DFT results

rev-vdW-DF2//r²SCAN+rVV10 gives CF3 on hydroxylated anatase TiO2(001) with 4.7 terminal OH per nm² (coverage 0.78 per nm², reacted: split into COF2 (with O from the surface, unbound) and F (on Ti), 1 C-F bond opened) (remark: not checked against measurements; electrons probably enter the slab's conduction band, so it's sensitive to the cell and method; the real surface's reconstruction is left out; other products may be lower) an energy change on reactive adsorption of the gas-phase molecule (negative if exothermic) of -2.37 eV.

LAK on r²SCAN geometries gives Zn2SnO4 (P4122) doped with 1.5×10^21 cm^-3 In on Zn sites (6.25% substitution) (periodically repeated neutral dopants, site with 6 O neighbors and point symmetry 2, r2SCAN lattice constants of the pristine host, no SOC) (remark: the same calculation in HSE06 missed its lab check; another form is close in energy, and other methods may prefer it) a Burstein–Moss shift of the undoped host at the same electron concentration in the rigid-band approximation of 1.357 eV, a m*_opt (undoped host, rigid bands, same electron concentration) of 0.466 m_e and an unscreened free-carrier plasma energy from rigid filling of the undoped host's conduction bands to the same electron concentration of 2.14 eV.